| compound | symmetry | case | theory | remark | result |
|---|---|---|---|---|---|
| rhombohedral Ga₃Al₂N₃Sb₂ | R3m | - | DFT (PBE) | - | density of electronic states g(E) within roughly 0.2 eV on either side of the Fermi level 0.202 states/eV per atom |
| monoclinic Ba₂CoSO₆ | C2 | - | PBE+U | - | enthalpy of formation -2.16 eV/atom |
| monoclinic ScAlO₃ (scandium orthoaluminate) | C2/m | - | DFT-LDA | doubtful | CBM effective mass 1.31 m0 |
| monoclinic Se (elemental selenium) | C2/m | pressurized to 4 GPa | DFT (PBE) | - | average band velocity magnitude at EF 6.016 10⁵ m/s |
| rhombohedral ordered Cs₀.₅Na₀.₅F | R3̄m | - | revPBE | - | CBM effective mass 0.46 m0 |
| AlBNAs | P-6m2 | - | PBE+D3(BJ) | - | CBM effective mass 0.15 m0 |
| orthorhombic Sn₂Si₅Ge₇ | Imm2 | Imm2 ordered phase, 29% dissimilar pairs | PET-OMAD-S (machine-learned potential) | - | Hill shear modulus 36.82 GPa; Hill-averaged Young's modulus 93.31 GPa; Voigt-Reuss-Hill Poisson ratio ν_VRH 0.267; Vickers hardness HV from an empirical formula 5.560 GPa; vL (polycrystal) 5.041 km/s; polycrystalline transverse sound velocity 2.842 km/s |
| PdSb2 | C2/c | - | DFT (PBEsol) | - | enthalpy of formation -0.21 eV/atom |